DFT results

Compound, Space group, Theory, Remark, E_f [eV per atom], experiment
orthorhombic BaLaNaS3, No. 63, AM05, doubtful: it includes the strain energy of another functional's geometry, -1.74, -
tetragonal Cd2Mg3S6Zn, No. 115, rev-vdW-DF2, doubtful: it includes the strain energy of another functional's geometry, -1.16, -
HgCN2, I-42d, DFT-PBEsol, -, 0.45, HgCN2 (phase not stated): formation enthalpy = 276 kJ/mol (298 K)
HgGa2Se2, R-3m, DFT (LDA), -, -0.38, -